PBEsol predicts that Nb on Ni's site in Ni (space group Fm-3m) (remark: the same calculation in RPBE missed its lab check) has a relaxation volume ΔV$_{rel}$ of 6.2 Å3, a rate of change of formation energy with (111) in-plane biaxial tensile strain of -125 meV/% and a strain derivative of the defect formation energy under uniaxial tension along [100] of -24 meV/%.
rev-vdW-DF2 predicts that Ni(tmeda)(C2H4)Cl adsorbed on Al/Ni-terminated NiAl(110) (tmeda: tetramethylethylenediamine) (remark: a bond is so stretched that an adsorbate may be little more than its pieces; some starts fell apart, so it may be short-lived) has an intramolecular Ni–Cl bond length of the adsorbed species of 2.38 Å.
rev-vdW-DF2 on r2SCAN+rVV10 geometries gives an isolated Ga atom on suspended graphene with a 555-777 reconstructed double vacancy (remark: not checked against measurements) a penetration barrier through the sheet from the landing site of 5.56 eV.
ωB97M-V//ωB97X-D3(BJ) predicts that the dissociative (e,2e) reaction of gas-phase CHClI leading to neutral CHI and the Cl⁺ ion (remark: not checked against measurements; a ground state's spin is unsure) has a thermochemical threshold E$_{th}$(0 K) of 16.72 eV.
RPBE on rescaled r2SCAN geometries gives an isolated [10$\bar{1}$0] wire in vacuum, 0.81 nm in diameter, of hexagonal MoP (space group P$\bar{6}$m2, no. 187) (20 atoms per unit cell, composition Mo$_{10}$P$_{10}$, T = 300 K, transport along the wire axis) (remark: not checked against measurements; partly reconstructed from the ideal cut; gapped, so only thermal carriers conduct and the value is very unsure) a ballistic Landauer conductance of 0.590 G₀, a specific ballistic conductance G$_{b}$/A of 0.0878 ×10¹⁵ S/m², a ballistic conductance per unit area normalised by its bulk value of 0.147 and a conductivity relative to bulk at the same constant relaxation time of 0.0268.
scalar-relativistic r2SCAN predicts that an isolated pair of neutral H and Sn atoms (lowest electronic state found, classical scattering by the repulsive part of the potential, H striking Sn at rest, by laboratory energy) (remark: not checked against measurements) has a cross-section for nuclear stopping at an energy of 101 eV of 1.92 eV Å², a cross-section for nuclear stopping at an energy of 303 eV of 2.72 eV Å², a cross-section for nuclear stopping at an energy of 1008 eV of 3.36 eV Å² and a cross-section for nuclear stopping at an energy of 3025 eV of 3.23 eV Å².
HISS predicts that In vacancy decorated with 2 H atoms near the amorphous HfO$_{2}$/amorphous In$_{3}$GaZn$_{2}$O$_{8}$ interface (distance from interface 1 into the amorphous In$_{3}$GaZn$_{2}$O$_{8}$: 3.2 Å) (remark: one site in one model; the glass itself may hold the carrier; includes a wider rearrangement of the stack; the same calculation in HSE06 missed its lab check) has a (+3/+2) charge transition level above the VBM of amorphous In$_{3}$GaZn$_{2}$O$_{8}$ of 0.70 eV.
ωB97M-V//ωB97X-D3(BJ) gives the gas-phase dissociation Ti(SMe)4 → Ti(SMe)3 + SMe (remark: not checked against measurements) a dissociation energy at 0 K of 2.75 eV.
r2SCAN+rVV10 predicts that initially bare monoclinic HfO2(-111), after adsorbing 6.9 HBr per nm² (1.31 nm² cell) (remark: a rebuilt layer, which a real surface needn't reach) has a ΔE$_{vac}$ vs. the unmodified surface (referenced to the potential deep in the slab) of 1.22 eV.
ωB97M-V//ωB97X-D3(BJ) gives the loss of F⁻ from the loosely bound GeF$_{4}$(PH$_{3}$)⁻ complex to give GeF$_{3}$(PH$_{3}$) in the gas phase (remark: not checked against measurements) an energy change on dissociation at 0 K of 3.34 eV.
optB88-vdW//rev-vdW-DF2 predicts that the reaction Ni(iPr-amd)2(g) + 2 SiH3CH3(g) → NiSi2(s) + 2 CH3CH(CH3)NCCH2(g) + 2 CH3CN(g) + 2 C2H2(g) + 9 H2(g) (iPr-amd: N,N'-diisopropylacetamidinate) (remark: this method missed its lab check, putting depositions too far uphill) has an electronic energy of reaction of 11.34 eV, a thermodynamic driving force as ΔG of reaction at 200 °C, each gas at 1 bar of 1.45 eV, a thermodynamic driving force as ΔG of reaction at 300 °C, each gas at 1 bar of -0.23 eV and a thermodynamic driving force as ΔG of reaction at 400 °C, each gas at 1 bar of -1.93 eV.
rev-vdW-DF2//r2SCAN+rVV10 predicts that the reaction [C3H7O]* + HfCl4 → Cl* + [C3H7O]HfCl3 at a full inhibitor layer of isopropanol (bound by iPrOH → C3H7O* + ½ H2; 4.0 per nm²) on clean W(110) (1.48 nm² periodic slab model) (remark: not checked against measurements) has an adsorbed-product state energy with respect to the isolated reactants of -0.90 eV.